According to G0W0@r2SCAN + r2SCAN relaxation energies, N_O in monoclinic ZrO2 (space group P2_1/c) (substitutional on Wyckoff letter e (multiplicity 4), CN(Zr) = 3, CN(O) = 1, overall mean neighbour distance 2.21 Å) (remark: the host's gap may be too narrow; not converged with the cell's size; not checked against measurements) has a charge-state transition level (2+/0) referenced to the VBM of 1.88 eV and a charge-state transition level (0/1−) referenced to the VBM of 2.03 eV.
In the lab, GaN (P63mc) shows a defect level above the valence band of 0.41 eV (for Hg, acceptor). In the lab, GaN (wurtzite, P63mc) shows a defect level above the valence band of 0.41 eV (for Hg, acceptor, Ga site). At the r2SCAN with HSE06 band edges level, Hg on Ga's site in wurtzite GaN (space group P63mc) (remark: the host's gap may be too narrow; this method missed its lab check) shows a charge-state transition level (0/1−) referenced to the VBM of 0.93 eV and a charge-state transition level (0/1−) under the CBM of 2.28 eV.
According to rev-vdW-DF2, substitutional O on one Te site with an adjacent Te vacancy on the opposite side of free-standing monolayer 2H-MoTe2 (remark: such values missed their lab check) has a charge-state transition level (2+/1+) referenced to the VBM of -0.51 eV, a charge-state transition level (2+/1+) under the CBM of 1.62 eV, a vacuum-aligned ε(+2/+1) of -5.59 eV, a charge-state transition level (1+/0) referenced to the VBM of -0.19 eV, a charge-state transition level (1+/0) under the CBM of 1.30 eV and a vacuum-aligned ε(+1/0) of -5.27 eV.
According to HSE06, B_N in ordered Sc0.125Al0.875N (space group Cm) (atomically ordered alloy, substitution at the 2a Wyckoff site, 4 neighbouring Al atoms, average site–Al distance 1.94 Å) (remark: the host's gap may be too narrow) has a charge-state transition level (4+/1+) referenced to the VBM of 1.69 eV, a charge-state transition level (4+/1+) under the CBM of 3.69 eV, a charge-state transition level (1+/0) referenced to the VBM of 1.99 eV, a charge-state transition level (1+/0) under the CBM of 3.38 eV, a charge-state transition level (0/1−) referenced to the VBM of 2.67 eV and a charge-state transition level (0/1−) under the CBM of 2.70 eV.
At the HSE06 level, the O-site N dopant in amorphous InGaZnO (In/Ga/Zn = 4/1/1) (O site originally coordinated by three In atoms at 2.04, 2.09 and 2.12 Å) (remark: a learned potential made the glass; not checked against measurements, and a related check on crystals missed; one site in one model) shows a charge-state transition level (1+/1−) referenced to the VBM of 1.94 eV.
At the HSE06 level, interstitial N in monoclinic HfO2 (space group P21/c) (remark: a lower state may be missing; a charge may not be stable; the host's gap may be too narrow; this method missed its lab check) shows a charge-state transition level (1+/0) referenced to the VBM of 2.51 eV, a charge-state transition level (1+/0) under the CBM of 3.18 eV, a charge-state transition level (0/1−) referenced to the VBM of 2.57 eV and a charge-state transition level (0/1−) under the CBM of 3.11 eV.
According to HSE06, Cu_W in tungstenite (WS2) (space group P6_3/mmc) (remark: less sure for a partly filled d or f shell; a lower state may be missing; this method missed its lab check) has a charge-state transition level (1−/2−) referenced to the VBM of 1.17 eV and a charge-state transition level (1−/2−) under the CBM of 0.42 eV.
According to r2SCAN, Al on Hf's site next to C on O's site in HfZrO4 (space group Pc) (an ordered alloy, in its lowest form at each charge) (remark: not checked against measurements) has a charge-state transition level (3+/0) referenced to the VBM of 2.58 eV, a pressure coefficient of ε(+3/0) − EV of 0 meV/GPa and a d[EC − ε(+3/0)]/dP of 13 meV/GPa.
According to r2SCAN+rVV10, NO on S's site in free-standing monolayer 2H-MoS2 (remark: the same atoms are lower as another defect; such values missed their lab check) has a charge-state transition level (1+/0) referenced to the VBM of -0.16 eV, a charge-state transition level (1+/0) under the CBM of 1.93 eV, a vacuum-aligned ε(+1/0) of -6.32 eV, a charge-state transition level (0/1−) referenced to the VBM of 0.97 eV, a charge-state transition level (0/1−) under the CBM of 0.80 eV and a vacuum-aligned ε(0/-1) of -5.19 eV.
According to r2SCAN with HSE06 band edges, W_i in InN (remark: an unsure finite-size correction; a lower state may be missing; spin-orbit coupling matters here, and is left out; less sure for a partly filled d or f shell; the guest may have taken a host atom's site; this method missed its lab check) has a charge-state transition level (6+/4+) referenced to the VBM of 0.50 eV and a charge-state transition level (6+/4+) under the CBM of 0.18 eV.
At the r2SCAN level, the P_Si–F_C center in 4H-SiC (ground-state configuration in each charge state) (remark: not checked against measurements) shows a charge-state transition level (1+/0) referenced to the VBM of 2.13 eV, a pressure coefficient of ε(+1/0) − EV of 0 meV/GPa and a d[EC − ε(+1/0)]/dP of 3 meV/GPa.
According to DD-r2SCAN, a vacancy of Zr in ZrSiO4 (space group I41/amd) (in its lowest form at each charge) (remark: a doubtful state; not checked against measurements) has a charge-state transition level (2−/4−) referenced to the VBM of 2.67 eV, a pressure coefficient of ε(-2/-4) − EV of 20 meV/GPa and a d[EC − ε(-2/-4)]/dP of 7 meV/GPa.